Computed values

| compound | symmetry | functional | V/N [Å^3/atom] |
|---|---|---|---|
| Y$_3$O$_6$B | R3c, #161 | HSE06 hybrid DFT | 13.8 |